Simulation summary

Within HSE03, a 2D slab of SnMoS$_{2}$Se$_{2}$ (remark: doubtful: this k-mesh is coarse for a metal) is found to have a work function of 5.72 eV.
A 2D slab of NbHfS$_{4}$ (+2% in-plane biaxial strain) was studied in PBE, where its work function equals 5.42 eV.
A 2D slab of FeS was studied in HSE06 (remark: doubtful: this k-mesh is coarse for a metal), where its work function equals 4.89 eV.
Within LDA, a 2D slab of TiCoO$_{2}$Br$_{2}$ (uniaxially strained in-plane by -2%, normal to a shortest lattice vector) (remark: doubtful) is found to have a work function of 5.42 eV.
Within PBEsol, a 2D slab of NbTaZr$_{2}$S$_{4}$Se$_{4}$ (-0.75% in-plane biaxial strain) (remark: doubtful) is found to have a work function of 5.27 eV.
Within r2SCAN, a sheet of NbWMoS6 is found to have a work function of 5.99 eV.
A 2D slab of PbVTiS$_{6}$ (in the TiVSnS$_{6}$ lattice) was studied in revPBE (remark: doubtful), where its work function equals 5.65 eV.
A 2D slab of VHf$_{2}$Se$_{6}$ (-1.2% in-plane biaxial strain) was studied in WC, where its work function equals 5.35 eV.
A sheet of HfSeTe was studied in PBE (remark: doubtful), where its work function equals 4.74 eV.
A 2D slab of PdTa$_{2}$S$_{6}$ (+1.5% in-plane biaxial strain) was studied in PBE, where its work function equals 5.70 eV.
A 2D slab of MgP$_{2}$ZrS$_{6}$ was studied in PBEsol (remark: doubtful: the cells may be in different spin or electronic states, so their differences needn't come from the stated change), where its work function equals 4.35 eV.
Within PBEsol, a sheet of ZrTe2 (+1% uniaxial strain along a shortest lattice vector, other dimensions held) is found to have a work function of 4.93 eV.